Calculated properties

At the HSE06 hybrid DFT level, a (110)-oriented surface of CdBeO2 [I-42d, no. 122] (4.9-Å-thick slab) shows an electron affinity χ of 3.24 eV.

At the vdW-DF-C09 level, a (001)-oriented surface of VZnO3 [P-1, no. 2] (5.0-Å-thick slab) shows an electron affinity χ of 4.16 eV.

According to HSE06 hybrid DFT, a (100)-oriented surface of Mg3SSe2 [Immm, no. 71] (9.5-Å-thick slab) has an electron affinity χ of 3.51 eV.

According to DFT (PBEsol), a (010)-oriented surface of Zn2SrCs2S4 [C2/m, no. 12] (8.1-Å-thick slab) has an electron affinity χ of 2.43 eV.

At the r2SCAN meta-GGA level, the (11-20) surface of K4ZnSb2 [R-3m] (14.8 Å film) shows an electron affinity χ of 2.21 eV.

At the DFT-LDA level, a (100)-oriented surface of Cd5OS4 [I-4m2, no. 119] (8.1-Å-thick slab) (remark: doubtful: the cells may differ in a second way, such as a distortion that only some of them made, so their differences needn't come from the stated change) shows an electron affinity χ of 4.86 eV.

According to HSE12, the (100) surface of Cd3Zn3S4Se2 [C2] (18.1 Å film) has an electron affinity χ of 3.82 eV.

At the r2SCAN meta-GGA level, Te substituting for S in a sheet of InGeS3 (4.17% Te) (remark: doubtful) shows an electron affinity χ of 4.49 eV.

At the mTASK level, a two-dimensional crystal of ZrOTe [P4/nmm, no. 129] (1-layer) shows an electron affinity χ of 3.83 eV.

At the HSE06 hybrid DFT level, a (100)-oriented surface of Sr2BaO3 [Immm, no. 71] (5.5-Å-thick slab) shows an electron affinity χ of 1.36 eV.

According to DFT (PBEsol), a (100)-oriented surface of Hg4CdS2Se3 [I-4m2, no. 119] (8.5-Å-thick slab) has an electron affinity χ of 4.74 eV.

At the HSE12s level, a two-dimensional crystal of W2ZrO8 shows an electron affinity χ of 4.94 eV.

According to r2SCAN meta-GGA, the (010) surface of SnTiO3 [P21/m] (5.6 Å film) has an electron affinity χ of 2.91 eV.

At the r²SCAN+rVV10 level, a two-dimensional crystal of GeBi2Se4 [R-3m, no. 166] (number of layers: 2) shows an electron affinity χ of 4.86 eV.

According to DFT-LDA, a (010)-oriented surface of YGe2NbO6 [Amm2, no. 38] (9.3-Å-thick slab) has an electron affinity χ of 3.63 eV.

According to DFT (PBEsol), the (010) surface of Rb2CdZn2S4 [C2/m] (5.8 Å film) has an electron affinity χ of 3.20 eV.